First-principles data

formula & symmetry & system & theory & remark & result \\
\hline
PbSn2SSe2 & I4/mmm & (110) surface, 5.9 Å film & LDA & - & electron affinity χ 3.5 eV \\
FLaO3Se & P-1, #2 & - & TM & doubtful: it includes the strain energy of another functional's geometry & enthalpy of formation -2.4 eV atom⁻¹ \\
HfPd2Pt & Cmcm, #63 & (0 0 1) facet, 4.6 Å film & PBEsol & - & theoretical band gap 0.0 eV \\
GaMgSc & P63/mmc, #194 & - & optB88-vdW & - & theoretical band gap 0.0 eV \\
CaSn2Te3 & P-3m1 & - & MACE-MPA-0 (machine-learned potential) & - & elastic stiffness c44 31.66 GPa; VRH Poisson's ratio 0.263; polycrystalline longitudinal sound velocity 3.454 km/s; vt (polycrystal) 1.960 km/s; elastic Debye temperature θD 201.7 K \\
wurtzite aluminium nitride & P63mc, #186 & Au_{Al}, 1 in 36 & PBEsol & - & net magnetic moment of the simulation cell (spin only) 2 Bohr magnetons; largest atomic spin magnetic moment 0.482 Bohr magnetons \\
CuP2U & I4/mmm, #139 & As_{P} (4-fold site), 25% As & r2SCAN & - & average DOS within approximately ±0.4 eV of the Fermi level 0.683 states/eV per atom; spin polarisation of the electronic states near the Fermi level 65.81 %; net magnetic moment of the simulation cell (spin only) 4.047 Bohr magnetons; largest atomic spin magnetic moment 2.003 Bohr magnetons \\
SSe3W2 & Pmm2, #25 & V_{W}^{×} (site 3 of 4), 24-atom cell & r2SCAN+D3(BJ) & - & avg. 1NN radial relaxation around the defect (+ outward, − inward) -0.013 Å; largest displacement magnitude among host-lattice atoms 0.072 Å \\
Al3NiPtRu & P4mm, #99 & Pb_{Pt}, 1 in 4 & vdW-DF2 & - & average DOS within approximately ±0.4 eV of the Fermi level 0.367 states/eV per atom \\
AlCuPdZn & P4mm, #99 & Al_{Pd}^{×}, 32-atom cell & HISS & - & average DOS within approximately ±0.4 eV of the Fermi level 0.215 states/eV per atom \\
AgCuLa2 & Pmn21, #31 & (1 0 0) facet, 7.0 Å film & r2SCAN & - & work function 3.1 eV \\
Sb2S3 & P-1 & sheet, 1 layer & PET-OMat-S+D3(BJ) (machine-learned potential) & doubtful: it relaxed to a cell whose proportions differ from the given one's by over 8% & cleavage energy Ecl 0.4 J/m^2 \\
Hf2CSn & R-3m & - & r2SCAN & - & length of lattice vector a 3.350 Å; cell parameter along the c axis 21.65 Å \\
AuBa2Sb & Fm-3m, #225 & (1 1 0) facet, 5.7 Å film & HSE06 & - & surface energy σ 0.4 J/m^2 \\
C2InSnTi4 & P-6m2, #187 & (11-20) facet, 7.8 Å film & HSE12s & - & theoretical band gap 0.0 eV \\
BaNPt & P42/mmc, #131 & V_{N}^{×}, 24-atom cell, from the pure elements & MACE-MPA-0 (machine-learned potential) & - & ΔEf 1.4 eV \\